DFT results

Crystal & Space group & System & Method & Remark & Surface energy γ [J/m2] \\
\hline
Al3CoRu2 & P4/mmm & (101) slab, 8.4 Å thick film & SevenNet-l3i5 (machine-learned potential) & - & 2.40 \\
Pd2Co & Immm & (001) slab, 4.0 Å thick film & EAM (force field) & - & 1.92 \\
Ni3Co3Ru & R3m & (11-20) slab, 6.3 Å thick film & r2SCAN & - & 2.41 \\
MoNiO4 & Cmcm & (110) slab, 14.1 Å thick film & optB88-vdW & doubtful: it includes the strain energy of another functional's geometry & 2.27 \\
Cu4Au5Ge & P4/mmm & (101) slab, 6.1 Å thick film & vdW-DF & doubtful: it includes the strain energy of another functional's geometry & 1.02 \\
CdHgS2 & Pna21 & (100) surface, 10.8 Å film & HSE06 & - & 0.27 \\
RhNi4Al5 & P4/mmm & (110) surface, 6.1 Å film & PBEsol & - & 1.85 \\
In5PAs4 & Imm2 & (010) slab, 10.7 Å thick film & mBEEF & doubtful: it includes the strain energy of another functional's geometry & 0.54 \\
YLaS2 & R-3m & (11-20) slab, 7.9 Å thick film & PBEsol & - & 1.18 \\
Cu6NiCo & P3m1 & (11-20) slab, 3.7 Å thick film & PBEsol & - & 2.12 \\
NbAlO4 & P21212 & (010) slab, 7.4 Å thick film & r2SCAN & - & 1.41 \\
Cu2LaP2 & P-3m1 & (10-11) slab, 12.1 Å thick film & r2SCAN+rVV10 & - & 0.80 \\
RuRb2I6 & Fm-3m & (111) slab, 12.7 Å thick film & PBEsol & - & 0.08 \\
Hg4CdS2Se3 & Imm2 & (010) slab, 8.5 Å thick film & SOGGA & doubtful: it includes the strain energy of another functional's geometry & 0.23 \\
Ru3Ti5 & P4/mmm & (110) slab, 8.6 Å thick film & SOGGA & doubtful: it includes the strain energy of another functional's geometry & 2.56 \\
InAu4Sc2Mg & R-3m & (11-20) slab, 9.4 Å thick film & AM05 & doubtful: it includes the strain energy of another functional's geometry & 1.29 \\
AgZr4 & I4/m & (110) slab, 5.0 Å thick film & r2SCAN & - & 2.11 \\
InBN2 & I-42d & (110) surface, 9.5 Å film & r2SCAN & - & 1.24 \\
MnFe4PtNi2 & Cm & (010) surface, 5.4 Å film & HSE06 & doubtful: it includes the strain energy of another functional's geometry & 1.82 \\
ζ-Ti4N3 & - & (11-20) slab, 5.9 Å thick film & optPBE-vdW & doubtful: it includes the strain energy of another functional's geometry & 2.77 \\
Sn2Ga2In3 & C2/m & (100) slab, 10.2 Å thick film & HSE06 & doubtful: it includes the strain energy of another functional's geometry & 0.41 \\
Sn8AgPd2 & C2/m & (100) slab, 8.2 Å thick film & r2SCAN & - & 0.59 \\
Ag2BaBSe4 & I-42m & (100) slab, 13.6 Å thick film & r2SCAN & - & 0.42 \\
CoCrTi2 & P4/mmm & (110) slab, 10.4 Å thick film & MACE-MPA-0 (machine-learned potential) & - & 2.01 \\
AuPd8Fe2 & C2/m & (001) slab, 11.8 Å thick film & EAM (force field) & - & 1.85 \\
Au2IrMg3 & P4/mmm & (110) slab, 6.6 Å thick film & HSE03 & doubtful: it includes the strain energy of another functional's geometry & 1.24 \\
Al3CuPd2 & P4/mmm & (101) slab, 8.6 Å thick film & rev-vdW-DF2 & doubtful: it includes the strain energy of another functional's geometry & 1.83 \\
NbZr2Hf2N5 & I4mm & (110) slab, 6.7 Å thick film & HSE06 & doubtful: it includes the strain energy of another functional's geometry & 1.52 \\
Al2InNP2 & I-4m2 & (100) slab, 3.7 Å thick film & r2SCAN & - & 0.68 \\
SnAgScS3 & Cmcm & (010) slab, 13.7 Å thick film & r2SCAN & doubtful: it includes the strain energy of another functional's geometry & 0.21 \\
ZrTl2Br6 & C2/m & (110) slab, 11.9 Å thick film & LDA & doubtful: the cells may differ in a second way, such as a distortion that only some of them made, so their differences needn't come from the stated change & 0.09 \\
Pt3HfMg2 & P-3m1 & (10-10) slab, 3.9 Å thick film & rev-vdW-DF2 & doubtful: it includes the strain energy of another functional's geometry & 1.71 \\